Formula	Symmetry	System	Method	Remark	Formation enthalpy [eV atom⁻¹]
Pd3Co4Ni	Pm, no. 6	-	DFT-PBEsol	-	0.1
Zr4TaN4	I4/m, no. 87	-	DFT-r2SCAN	-	-1.7
CaNiPt3S5O3	Cm, no. 8	-	DFT-PBEsol	not the ground state; doubtful	-0.7
MgZnBi4Se8	R3m, no. 160	-	DFT-HSE06	-	-0.5
Sn2Sc2Te5	P-3m1, no. 164	-	vdW-DF2	-	-0.8
Hf6C2B	P-31m	P-31m order with 33% unlike pairs	SevenNet-0 (machine-learned potential)	-	-0.6
KHgF3	Pm-3m, no. 221	-	SevenNet-l3i5 (machine-learned potential)	-	-2.0
Cu2IrAl3	P4/mmm	-	DFT (LDA)	doubtful: it includes the strain energy of another functional's geometry	-0.4
NbVIr10	C2/m, no. 12	-	PET-MAD-S 1.6 (machine-learned potential)	-	-0.4
Sc4SbS2	Cmcm	-	r2SCAN+SOC	doubtful: it includes the strain energy of another functional's geometry	-1.6
Sc3FeSn	Pm-3m	-	PET-OMat-S (machine-learned potential)	-	-0.2
MnFeRhGe	F-43m, no. 216	-	mBEEF	-	-0.3